Formula & Symmetry & System & Functional & Remark & Surface energy per unit area [J/m²] & expt. \\
\hline
orthorhombic N$_2$TaW (0 1 0) surface & Pmc2$_1$ & 17.5 Å thin film & PET-MAD-S 1.6 (machine-learned potential) & - & 2.62 & - \\
LaPtNiSi2 & I4mm & (100) surface, 8.3 Å film & PET-OMat-S (machine-learned potential) & - & 1.21 & - \\
monoclinic Al$_2$AsN (0 1 0) surface & Cm & 3.6 Å thin film & r2SCAN & - & 0.37 & - \\
rock-salt InN & Fm-3m & (110) surface, 11.7 Å film & LDA & doubtful: it includes the strain energy of another functional's geometry & 1.76 & - \\
monoclinic MoSi$_2$Ti (0 1 0) surface & P2$_1$/m & 7.9 Å thin film & LDA & - & 2.42 & - \\
β-tin silicon (0 0 1) surface & I4$_1$/amd & 4.6 Å thin film & r2SCAN & doubtful: it includes the strain energy of another functional's geometry & 0.87 & Si (Fd-3m): surface energy 1.24 J/m² (single crystal, solid-vapour) \\
cubic AlCuIn (1 1 0) surface & F$\bar{4}$3m & 10.8 Å thin film & LDA & doubtful: it includes the strain energy of another functional's geometry & 1.16 & - \\
RuFe2Ni & P4/mmm & (110) surface, 8.4 Å film & AM05 & doubtful: it includes the strain energy of another functional's geometry & 2.56 & - \\
trigonal C$_3$Si$_2$Ta (11$\bar{2}$0) surface & P3m1 & 6.3 Å thin film & PET-OMat-S (machine-learned potential) & - & 2.07 & - \\
orthorhombic MoN$_2$Ti$_3$ (0 1 0) surface & Imm2 & 8.3 Å thin film & PBEsol & - & 2.11 & - \\
PbSiGe2 & R3m & (11-20) surface, 10.4 Å film & PBEsol & - & 0.71 & - \\
stishovite (SiO2) & P42/mnm & (001) surface, 5.4 Å film & rigid-ion Morse (force field) & - & 0.93 & SiO2 (phase not stated): mean surface energy 0.307 J/m² (silica) \\
RuAsN & Pmn21 & (100) surface, 8.5 Å film & MACE-MPA-0 (machine-learned potential) & - & 0.55 & - \\
HfZrO4 & Pmmn & (010) surface, 3.6 Å film & PBE & doubtful: it includes the strain energy of another functional's geometry & 0.88 & - \\
MgO & Fm-3m & (001) surface, 8.5 Å film & PBE+D3 & - & 1.28 & surface energy 1.2 J/m² ((001) face, extrapolated to 0 K) \\
D022 titanium trialuminide (1 0 0) surface & I4/mmm & 7.6 Å thin film & PBE & doubtful: it includes the strain energy of another functional's geometry & 1.79 & - \\